* Ba2O5W [Pnma, #62], Ru substituting for W (Ru(W)), 1 in 4: r2SCAN+D3(BJ) total spin moment per cell 2 μB, largest local spin magnetic moment μ_spin 1.048 μB
* In8Se(110) surface [I4/mmm, #139], 16.0 Å film: r2SCAN+SOC workfunction 3.75 eV
* chalcopyrite copper indium disulfide [I-42d, #122], Te substituting for In (Te(In)), 1 in 8: DFT-PBEsol (remark: doubtful) total spin moment per cell 0.243 μB, largest local spin magnetic moment μ_spin 0.051 μB
* In2GaP3 [P-4m2], neutral Ga vacancy, 24-atom cell: vdW-DF-C09 (remark: doubtful) total spin moment per cell 0.281 μB, largest local spin magnetic moment μ_spin 0.100 μB
* cadmium germanium nitride [I-42d, #122], Ag substituting for Cd (Ag(Cd)), 6.25% Ag: DFT-r2SCAN total spin moment per cell 1 μB, largest local spin magnetic moment μ_spin 0.271 μB
* CrMoTa4(110) surface [P4/mmm, #123], 4.5 Å film: PET-OMat-S (machine-learned potential) surface formation energy 2.38 J m-2
* Cd3PbSSe3 [Pmm2, #25], Cu substituting for Pb (Cu(Pb)), 1 in 4: DFT-HSE06 (remark: doubtful: it includes the strain energy of another functional's geometry) ΔE_sub 0.54 eV
* Ge5SeSnTe5 [P1, #1], Sb substituting for Sn (Sb(Sn)), 1 in 4: DFT-r2SCAN (remark: doubtful) ΔE_sub 1.16 eV
* rhombohedral tetraaluminium tricarbide [R-3m, #166], W substituting for Al (W(Al)) (4-fold site), 1 in 28: DFT-PBEsol total spin moment per cell 1 μB, largest local spin magnetic moment μ_spin 0.355 μB
* Ni2RhSc3(110) surface [P4/mmm, #123], 6.6 Å film: BEEF-vdW (remark: doubtful: it includes the strain energy of another functional's geometry) surface formation energy 1.45 J m-2
* Ga3PdSn [P2_1/m, #11]: DFT (LDA) (remark: doubtful: it includes the strain energy of another functional's geometry) formation energy -0.27 eV per atom
* RbTlI2 [R3m], (11-20) surface, 9.8 Å film: DFT-HSE06 CBM depth below vacuum 1.88 eV